Computed values

## substitutionally Bi-doped Σ5 (210)[001] symmetric tilt GB in fcc Al, one Bi atom per 0.18 nm² of GB area, tension normal to the GB at 0 K, lateral lattice parameters fixed, 32-site bicrystal, minimum width 4.0 Å, GB spacing 15 Å, strain relative to the length of the clean bicrystal
r2SCAN results
distance between the Al-Al neighbours that the load stretches most (at the highest stress): 3.60 Å
radius of the largest void, to the nearest nucleus (at the highest stress): 2.6 Å
largest lateral slip between neighbouring atoms (at the highest stress): 0.3 Å